Task: estimate the r²SCAN+rVV10 result for Fr1 Se2 Ti1 (No. 15).
Answer: avg. Bader charge (Fr) 0.82 e, avg. Bader charge (Ti) 1.51 e and avg. Bader charge (Se) -1.17 e

Task: estimate the r²SCAN result for Cr5 N6 (No. 193).
Answer: volume per atom 9 Å3/atom

Task: estimate the r²SCAN result for Ca2 O2 Sb2 Se3 (No. 12).
Answer: energy above the convex hull 4 meV per atom, cohesive energy 4.14 eV per atom, mass density 4.96 g/cm3 and DFT+SOC formation energy -1.635 eV per atom

Task: estimate the HSE result for Br3 Rh1 Te6 (No. 167).
Answer: calculated band-gap energy 1.7 eV